DFT results

SrPd2Bi (#33)
functional: r2SCAN meta-GGA
calculated band gap: 0.00 eV

TaV2Ge2 (P4/mbm)
functional: DFT (PBEsol)
calculated band gap: 0.00 eV